Computed values

* t-HfO2 (101) slab in vacuum (P42/nmc, 6 cation layers), indexed on a 3.6 × 3.6 × 5.2 Å cell, bare, doped with 1 Zr for Hf per 45 Å² cell, dopants in the middle layers: r2SCAN+rVV10 (remark: not checked against measurements; the doped film is only metastable) solution energy (taking up monoclinic ZrO2 and giving off monoclinic HfO2) -0.058 eV per Zr, vacuum-level step change abs(ΔE_vac(doped) − ΔE_vac(undoped)) 0.00 eV